Within HSE06@PBE, the (110) BeZnO2 surface (I-42d) (4.5 Å film) is found to have an IP of 7.73 eV.

Within DFT-PBEsol, the (11-20) surface of Ge2TeSe (R3m) (6.1 Å film) is found to have an IP of 4.81 eV.

In5GaSe4S2 (Cm) was studied in PET-OMat-S+D3(BJ) (machine-learned potential), where its mean atomic volume equals 27.5 Å^3/atom.

Within DFT (LDA), the (110) TaW3 surface (Fm-3m) (6.7 Å film) is found to have a calculated band gap of 0.00 eV.

Within MACE-MPA-0 (machine-learned potential), Na2CdSi (F-43m) is found to have a mean atomic volume of 20.7 Å^3/atom.

A neutral Si vacancy (next to 1 Ge, 1 Si and 2 Sn) in Sn2GeSi5 (P-42m) (32-atom cell) was studied in optB88-vdW, where its calculated electronic gap between occupied and empty levels equals 0.000 eV.

Within DFT (LDA), a sheet of Mg4I3Br5 is found to have a cell length a of 7.772 Å, a b-axis lattice constant of 13.39 Å and a thickness t measured between outermost atomic centres of 3.532 Å.

The (11-20) surface of SrHfCO (R3m) (6.9 Å film) was studied in PW91 (remark: doubtful: it includes the strain energy of another functional's geometry), where its surface energy σ equals 1.18 J/m².

Ni substituting for Be in antifluorite Be2B (Fm-3m) (1 in 32) was studied in DFT-PBEsol, where its DOS within ~0.4 eV of E_F equals 0.239 states/eV per atom.

TaSiC2 (P6_3mc) was studied in DFT-PBE, where its cell length a equals 3.236 Å and its length of lattice vector c equals 21.87 Å.

Within HSEsol, SiGe2N4 (I-42d) is found to have a calculated band gap of 4.07 eV.

Within DFT (LDA), a 2D sheet of ordered GeS0.25Se0.25Te0.5 (Pm) (2 layers) is found to have a calculated minimum direct energy gap of 0.353 eV.

the (010) Ge2Sb2Te5 surface (Cm) (12.0 Å film) was studied in SCAN (remark: doubtful: it includes the strain energy of another functional's geometry), where its surface energy σ equals 0.19 J/m².

MoVS3Te (Pm) was studied in DFT-r2SCAN (remark: doubtful), where its DOS within ~0.4 eV of E_F equals 0.392 states/eV per atom and its spin polarization P close to the Fermi level equals -31.48 %.

Within rev-vdW-DF2, Pd substituting for Ni (6-fold site) in Hf4Ni7Ge6 (Im-3m) (7.14% Pd) is found to have a DOS within ~0.4 eV of E_F of 0.733 states/eV per atom.

The point defect P(S) in ordered Ge0.5Si0.5S2 (I-4) (1 in 20) was studied in DFT-PBEsol, where its net spin magnetisation per cell equals 1 Bohr magnetons and its largest atomic spin magnetic moment equals 0.276 Bohr magnetons.